First-principles data

r2SCAN+rVV10 run on ferroelectric o-phase (Pca21) Hf0.5Zr0.5O2 (001) layer between two grounded Ti-terminated TiN (111) contacts, 8 cation planes thick, ordered alloy, rock-salt TiN strained to fit the film, abrupt single-domain model, polarization counted from cubic fluorite, with 1/2 O added and 1/2 H added for each outermost cation at its top interface, polarized away from the top interface, at the interface that the polarization points away from (remark: not checked against measurements; the film became distorted at an interface) finished: distance from the film's outermost cations to the electrode's first plane = 2.89 Å, buckling of the electrode's first plane = 0.24 Å, Bader charge of the nearer half of the electrode = 10.15 e/nm², mean Bader charge of the film's outermost H = -0.60 e, mean Bader charge of the film's outermost O = -1.37 e, greatest height of the film's H beyond its outermost cations = 1.57 Å
r2SCAN+rVV10 run on wurtzite Al0.67Sc0.33N(0001) film sandwiched between two W(110) electrodes under short-circuit boundary conditions, 8 cation planes thick, ordered alloy with zigzag chains of the rarer cation, bcc W strained to fit the film, abrupt single-domain model, with 2/3 N added for each outermost cation at its top interface, polarized toward the top interface, at the interface that the polarization points toward (remark: not checked against measurements) finished: distance from the film's outermost cations to the electrode's first plane = 3.02 Å, buckling of the electrode's first plane = 0.14 Å, Bader charge of the nearer half of the electrode = 5.77 e/nm², mean Bader charge of the film's outermost N = -1.94 e, greatest height of the film's N beyond its outermost cations = 1.77 Å
r2SCAN+rVV10 run on a shorted capacitor of monoclinic (P21/c) ZrO2 (001) between Ir(110) electrodes, 8 cation planes thick, clamped to the polar phase's lattice, twofold axis a along the polar phase's long axis, fcc Ir strained to fit the film, abrupt single-domain model, at the narrower of its two interfaces (remark: not checked against measurements) finished: distance from the film's outermost cations to the electrode's first plane = 2.65 Å, buckling of the electrode's first plane = 0.12 Å, Bader charge of the nearer half of the electrode = -0.09 e/nm², mean Bader charge of the film's outermost O = -1.19 e, greatest height of the film's O beyond its outermost cations = 1.00 Å
r2SCAN+rVV10 run on wurtzite ZnO(0001) capacitor with Co(0001) electrodes under short-circuit boundary conditions, 8 cation planes thick, hcp Co strained to fit the film, abrupt single-domain model, at the interface that the polarization points away from (remark: not checked against measurements; an electrode reconstructed) finished: distance from the film's outermost cations to the electrode's first plane = 2.60 Å, buckling of the electrode's first plane = 0.10 Å, Bader charge of the nearer half of the electrode = 3.45 e/nm², mean magnetic moment in the electrode's first plane = 1.86 μB, mean Bader charge of the film's outermost O = -1.23 e, greatest height of the film's O beyond its outermost cations = 0.72 Å
r2SCAN+rVV10 run on shorted parallel-plate capacitor made of (0001)-oriented WZ Zn0.67Mg0.33O and (111)-oriented, carbon-terminated TaC electrodes, 8 cation planes thick, ordered alloy with zigzag chains of the rarer cation, rock-salt TaC strained to fit the film, abrupt single-domain model, at the interface that the polarization points away from (remark: not checked against measurements) finished: distance from the film's outermost cations to the electrode's first plane = 2.03 Å, buckling of the electrode's first plane = 0.00 Å, Bader charge of the nearer half of the electrode = 2.11 e/nm², mean Bader charge of the film's outermost O = -1.25 e, greatest height of the film's O beyond its outermost cations = 0.52 Å
r2SCAN+rVV10 run on polar Pca2_1 HfO2(001) slab between the (0001) faces of two zirconium electrodes shorted together, 8 cation planes thick, hcp Zr strained to fit the film, abrupt single-domain model, polarization counted from cubic fluorite, at the interface that the polarization points away from (remark: not checked against measurements; the electrode is strained by up to 7.1%; an electrode reconstructed) finished: distance from the film's outermost cations to the electrode's first plane = 2.77 Å, buckling of the electrode's first plane = 1.11 Å, Bader charge of the nearer half of the electrode = 6.52 e/nm², mean Bader charge of the film's outermost O = -1.38 e, greatest height of the film's O beyond its outermost cations = 1.81 Å
r2SCAN+rVV10 run on metal–ferroelectric–metal stack (P4mm KNbO3 (001) film, TiN (001) electrodes, short-circuited), 17 cation planes thick, ending in KO, rock-salt TiN strained to fit the film, started as one domain, polarity named as it started, at the interface that the polarization points toward (remark: not checked against measurements; the electrode is strained by up to 6.0%; the film split into two opposed domains, so its polarization and field are only means) finished: distance from the film's outermost cations to the electrode's first plane = 2.67 Å, buckling of the electrode's first plane = 0.88 Å, Bader charge of the nearer half of the electrode = 3.03 e/nm², mean Bader charge of the film's outermost O = -1.21 e, greatest height of the film's O beyond its outermost cations = 0.38 Å
r2SCAN+rVV10 run on a shorted capacitor of wurtzite Al0.67Sc0.33N (0001) between Mo(110) electrodes, 8 cation planes thick, ordered alloy with zigzag chains of the rarer cation, bcc Mo strained to fit the film, abrupt single-domain model, with Al in place of all the outermost cations at its top interface, polarized away from the top interface, at the interface that the polarization points toward (remark: not checked against measurements) finished: distance from the film's outermost cations to the electrode's first plane = 2.59 Å, buckling of the electrode's first plane = 0.45 Å, Bader charge of the nearer half of the electrode = -3.21 e/nm², mean Bader charge of the film's outermost N = -2.21 e, greatest height of the film's N beyond its outermost cations = -0.31 Å
r2SCAN+rVV10 run on T-phase (P4mm) BaTiO3 (001) layer between two grounded Al (001) contacts, 17 cation planes thick, ending in BaO, fcc Al strained to fit the film, started as one domain, polarity named as it started, at the interface that the polarization points toward (remark: not checked against measurements; the film split into two opposed domains, so its polarization and field are only means; an electrode reconstructed) finished: distance from the film's outermost cations to the electrode's first plane = 2.82 Å, buckling of the electrode's first plane = 1.01 Å, Bader charge of the nearer half of the electrode = 3.35 e/nm², mean Bader charge of the film's outermost O = -1.58 e, greatest height of the film's O beyond its outermost cations = 0.53 Å